{"compound": "tetragonal Co₂Au", "space_group": "I4/mmm", "method": "DFT (PBE)", "DOS within ~0.2 eV of E_F [states/eV per atom]": 0.872, "average electron speed at the Fermi level [10⁵ m/s]": 3.457, "spin polarization P close to the Fermi level [%]": -66.99, "modulus of rigidity (Hill average) [GPa]": 58.60, "VRH Young's modulus [GPa]": 157.4, "elastic constant C11 [GPa]": 245.0}
{"compound": "fcc Cu", "system": "biaxial ε_∥ = -0.8%, (001) plane", "method": "DFT-LDA", "DOS within ~0.2 eV of E_F [states/eV per atom]": 0.284, "average electron speed at the Fermi level [10⁵ m/s]": 11.33, "strain energy E_s [meV per atom]": 0.770, "mean in-plane stress (negative in compression) [GPa]": -1.422}
{"compound": "NbSi3C2Ge2", "space_group": "Amm2", "method": "DFT (r2SCAN)", "DOS within ~0.2 eV of E_F [states/eV per atom]": 0.302}
{"compound": "Hf2Cu", "space_group": "Fd-3m", "method": "RPBE", "DOS within ~0.2 eV of E_F [states/eV per atom]": 0.906}
{"compound": "SnSi3", "space_group": "P-4m2", "system": "on the lattice of GeSi3", "method": "DFT (PBE)", "remark": "doubtful", "DOS within ~0.2 eV of E_F [states/eV per atom]": 0.024}
{"compound": "orthorhombic PtNiGeSi", "space_group": "Pmn2₁", "system": "cell parameters taken from PtPdGeSi", "method": "DFT (PBE)", "DOS within ~0.2 eV of E_F [states/eV per atom]": 0.330}
{"compound": "monoclinic NbMoSe₄", "space_group": "Cm", "method": "r2SCAN+rVV10", "DOS within ~0.2 eV of E_F [states/eV per atom]": 0.540}
{"compound": "orthorhombic SnSi₄CGe₄", "space_group": "Imm2", "method": "DFT (PBE)", "DOS within ~0.2 eV of E_F [states/eV per atom]": 0.112}
{"compound": "NbSSe", "system": "2D sheet", "method": "DFT (r2SCAN)", "DOS within ~0.2 eV of E_F [states/eV per atom]": 0.964, "average in-plane Young's modulus of the sheet [N/m]": 90.29}
{"compound": "Mn2P", "space_group": "P-62m", "system": "spins ferromagnetic", "method": "DFT-LDA", "remark": "doubtful: the average over energy may be far from the value at the Fermi level itself, and can even change the other way", "DOS within ~0.2 eV of E_F [states/eV per atom]": 0.990}
{"compound": "trigonal TaS₂", "space_group": "P3̄m1", "system": "cell parameters taken from HfS₂", "method": "DFT-LDA", "DOS within ~0.2 eV of E_F [states/eV per atom]": 0.767, "average electron speed at the Fermi level [10⁵ m/s]": 3.852, "modulus of rigidity (Hill average) [GPa]": 30.26, "VRH Young's modulus [GPa]": 66.52, "elastic constant C11 [GPa]": 117.4, "elastic constant C12 [GPa]": 12.91}
{"compound": "rhombohedral ZrMoN₂", "space_group": "R3̄m", "system": "cell parameters taken from TiMoN₂", "method": "optB88-vdW", "DOS within ~0.2 eV of E_F [states/eV per atom]": 0.435, "average electron speed at the Fermi level [10⁵ m/s]": 6.132}
{"compound": "B1 InSb", "method": "DFT (r2SCAN)", "DOS within ~0.2 eV of E_F [states/eV per atom]": 0.607, "average electron speed at the Fermi level [10⁵ m/s]": 9.860}
{"compound": "trigonal CuFeOSe", "space_group": "P3m1", "method": "DFT (PBE)", "remark": "not the ground state", "DOS within ~0.2 eV of E_F [states/eV per atom]": 0.651, "average electron speed at the Fermi level [10⁵ m/s]": 2.185, "spin polarization P close to the Fermi level [%]": -51.90, "largest on-site spin moment [μ_B]": 3.278}
{"compound": "tetragonal Sr₂HfMnO₆", "space_group": "P4/mmm", "system": "uniaxial strain ∥ [001]: -1%", "method": "DFT (PBE)", "remark": "not the ground state; doubtful", "DOS within ~0.2 eV of E_F [states/eV per atom]": 0.161, "spin polarization P close to the Fermi level [%]": 73.23}
{"compound": "ZrTiSiGe", "space_group": "Pmm2", "method": "DFT (PBEsol)", "DOS within ~0.2 eV of E_F [states/eV per atom]": 0.523, "average electron speed at the Fermi level [10⁵ m/s]": 3.682}